Calculated properties

compound & symmetry & system & method & remark & result \\
\hline
Ti₂PtAl₃ & No. 166 & - & PBEsol+SOC & - & theoretical bandgap energy 0.0 eV \\
Zr₂Hf₂CoIrSi₄ & No. 21 & - & BEEF-vdW & - & DOS near E_F (about ±0.2 eV) 0.649 states/eV per atom; near-E_F spin polarization -4.68 %; largest local magnetic moment (spin contribution) 1.011 Bohr magnetons \\
FeBi2 & I4/mcm & - & r²SCAN & - & theoretical bandgap energy 0.0 eV \\
Ba₂ZrMnO₆ & No. 225 & - & MS-B86bl & not the ground state & heat of formation -2.7 eV/atom \\
YWO₄ & No. 65 & -3% biaxial strain in the (001) plane, other dimensions held & r²SCAN & without LO-TO splitting & highest phonon wavenumber at q = 0 (without LO–TO splitting) 887 cm-1 \\
AgCuMgSiSe4 & I-4 & - & HSE & - & theoretical lowest direct band-gap energy E_dir 1.877 eV; hole effective mass m_h* harmonically averaged over directions 0.440 m0 \\
YCuIn3 & I4mm & - & r2SCAN+SOC & - & heat of formation -0.4 eV/atom \\
SrPt3P & I4mm & - & MACE-MPA-0 (machine-learned potential) & - & heat of formation -0.8 eV/atom \\
V₂Ni₃Pd & No. 25 & - & HSE & - & V/N 12 A^3/atom \\
TiIn6 & Fm-3m & - & PBEsol+DMFT & - & largest long-lived d-shell local moment in the paramagnetic state 0.314 Bohr magnetons; largest instantaneous d-shell magnetic moment 1.730 Bohr magnetons; quasi-particle mass in units of the bare band mass 1.125 \\
Cs2K2OIBr & I4mm & - & GW (G₀W₀@PBEsol) & - & theoretical bandgap energy 2.9 eV \\
CaMgAgY & No. 216 & +3.6% uniaxial strain along [110], other dimensions held & r²SCAN & - & DOS near E_F (about ±0.2 eV) 0.760 states/eV per atom; ⟨v_F⟩ 4.563 10⁵ m/s; total energy per atom referenced to zero strain 7.524 meV per atom; uniaxial stress σ (positive in tension) 2.482 GPa \\